GFN1-xTB (tight binding) predicts that Mo₄Se₄TeS₃ in Cm, No. 8 (under uniaxial strain of +3% in the [100] direction) has a m_e* of 0.94 m_e.
r2SCAN meta-GGA gives CuBiSeO in P4/nmm, No. 129 ((110) in-plane biaxial strain of -2%) (remark: doubtful) a m_e* of 0.21 m_e.
BLYP predicts that VTaO₅ in P2/m, No. 10 (15 GPa) has a m_e* of 0.90 m_e.
vdW-DF2 gives MnTe in Cmc2₁, No. 36 (under uniaxial strain of -0.75% in the [010] direction) (remark: doubtful: the k-points may have missed a band edge, or a crossing of bands) a m_e* of 1.89 m_e.
DFT (PBE) predicts that Sr2ScNbO6 in P4/mmm (remark: doubtful) has a m_e* of 0.44 m_e.
DFT (PBEsol) predicts that ordered MgTe₀.₅Se₀.₅ in P6̄m2, No. 187 has a m_e* of 0.32 m_e.
DFT (PBEsol) gives Ba4HfZrTi2O12 in I4/mmm (+1% biaxial strain in the (001) plane) a m_e* of 0.61 m_e.
GFN1-xTB (tight binding) predicts that MoWS4 in P-6m2 (+1.6% biaxial strain in the (0001) plane, other dimensions held) (remark: doubtful: it relaxed to a cell whose proportions differ from the given one's by over 8%) has a m_e* of 0.80 m_e.
DFT (PBEsol) predicts that Al4SeS3 in Pm has a m_e* of 0.94 m_e.
PBE+D4 predicts that H₄NF-I has a m_e* of 0.63 m_e.
DFT (PBEsol) gives a freestanding sheet of BiPTa₂O₄S₄ a m_e* of 0.63 m_e.
DFT (PBEsol) predicts that ordered CdS₀.₅Se₀.₅ in P3m1, No. 156 ([112̄0] axis strained by +1.5%, remaining dimensions unchanged) has a m_e* of 0.08 m_e.
DFT-LDA predicts that TiZrHfSiO₈ in P2, No. 3 ((100) in-plane biaxial strain of +2%, no out-of-plane cell relaxation) has a m_e* of 1.01 m_e.
DFT (PBEsol) predicts that In₃Sc₂YN₆ in Cm, No. 8 has a m_e* of 0.20 m_e.
DFT (PBEsol) gives GeSn₂N₄ in P2₁/m, No. 11 (under uniaxial strain of +2% in the [001] direction) a m_e* of 0.12 m_e.
DFT (PBEsol) predicts that GeSi₂O₆ in C2, No. 5 has a m_e* of 0.54 m_e.
DFT (PBEsol) predicts that Ta₂O₅ in Pmm2, No. 25 ([100] axis strained by -1.5%, remaining dimensions unchanged) has a m_e* of 0.54 m_e.
DFT (PBE) predicts that InGa3Al2N6 in Cm (-1% uniaxial strain along [010]) has a m_e* of 0.19 m_e.
When HgS (β, F-43m) is measured, the electron mass is 0.028 m_e. PBE+D4 predicts that cinnabar (HgS) in P3₂21, No. 154 has a m_e* of 0.69 m_e.
DFT (PBEsol) gives Tl2ClI in Amm2 (-4.5% uniaxial strain along [100]) a m_e* of 0.29 m_e.
DFT (PBEsol) predicts that ScLuSi₂Se₇ in C2, No. 5 (8 GPa) has a m_e* of 0.40 m_e.
DFT (PBEsol) predicts that AuNaC₂N₂ in R3̄, No. 148 (2.5 GPa) has a m_e* of 0.10 m_e.
PBE+D3(BJ) predicts that BeBrCl in Ima2, No. 46 (under uniaxial strain of -1% in the [001] direction) has a m_e* of 0.45 m_e.
DFT (PBEsol) predicts that ordered Mg₀.₂₅Cd₀.₇₅O in P4̄3m, No. 215 has a m_e* of 0.10 m_e.
DFT (PBEsol) predicts that NbHfNO₃ in P2₁, No. 4 ((001) in-plane biaxial strain of -0.5%) (remark: doubtful) has a m_e* of 1.24 m_e.
DFT (PBE) predicts that H₂ZrTeO₆ in R3̄, No. 148 (4 GPa) has a m_e* of 1.09 m_e.
DFT-LDA gives InSc2AlN4 in P-4m2 (+0.75% biaxial strain in the (001) plane) a m_e* of 0.34 m_e.
In experiments on unstrained SiC (4H, P63mc), the electron mass is 0.36 m_e (conductivity). DFT (PBEsol) gives 4H-SiC ((112̄0) in-plane biaxial strain of -1.6%) (remark: doubtful: the result may have an error that comes from the set-up or the analysis) a m_e* of 0.34 m_e.
r2SCAN meta-GGA gives scheelite HfGeO₄ (+4.5% [100]/[001] shear strain) (remark: doubtful) a m_e* of 0.78 m_e.
rev-vdW-DF2 predicts that InGa₂BN₄ in P3m1, No. 156 has a m_e* of 0.17 m_e.
PBEsol+U gives TaNbO5 in Pm (remark: doubtful) a m_e* of 0.51 m_e.
DFT (PBE) gives CuAlAsBr in I212121 a m_e* of 0.17 m_e.